crystal & theory & specific grain-boundary energy [J/m2] & GB expansion e$_{GB}$ [Å] & specific GB resistivity γ [fΩ m²] \\
\hline
variant 2 of the Ru (10$\bar{1}$3) GB & r²SCAN & 1.101 & 0.0522 & 0.517 \\